Computed values

InGa4AlN6 in R3 by r2SCAN+D4 -> CBM effective mass 0.19 m0
WTiO4 in Cmmm, -1% biaxial strain in the (100) plane by PET-OMAD-S (machine-learned potential) -> average volume per atom 11 Å³ per atom
Sc3Al2InN6 in C2/m by PBE0 -> calculated direct band gap 2.667 eV
BeCd3O4 in I-42m, tetragonal by PET-OMat-S (machine-learned potential) -> average volume per atom 14 Å³ per atom